Calculated properties

Compound	Space group	Case	Method	Remark	Formation enthalpy [eV atom⁻¹]
NiPtAl	Pnma	-	LDA	-	-0.74
Sc4Nb4BiAs3	Amm2	-	r²SCAN-L	doubtful: it includes the strain energy of another functional's geometry	-0.73
Co4Ge6SnSi	Cm	-	r2SCAN	-	-0.01
K2TaNbO6	Imm2	-	RPA@r²SCAN	-	-2.79
Cr2AlB2 MAB phase	-	-	MACE-MPA-0 (machine-learned potential)	-	-0.47
Nb3Ru	Immm	-	optB88-vdW	doubtful: it includes the strain energy of another functional's geometry	-0.19
SnGe3Se3Te	R3m	-	HSE06	-	-0.19
TiWMo2Se4Te4	Cm	-	rev-vdW-DF2	-	-0.47
Co7Pd4Ni5	Pmm2	-	BLYP	doubtful: it includes the strain energy of another functional's geometry	0.13
lead disulfide	Pa-3	-	PBEsol	-	-0.31
HfZr5Ru4	P4/mmm	-	optB88-vdW	doubtful: it includes the strain energy of another functional's geometry	-0.54
In7AlP8	Fmm2	-	PBEsol	-	-0.25
Ba3CaTeSe3	Amm2	-	HSE06	-	-2.16
TlGeF2Br	P21/m	nanosheet, 1-layer	rVV10	-	-1.65
Zn3V2O8	Cmce	-	HSE06	doubtful: it includes the strain energy of another functional's geometry	-2.04
FeCo5Ni6	Immm	-	PET-OMat-S (machine-learned potential)	-	-0.02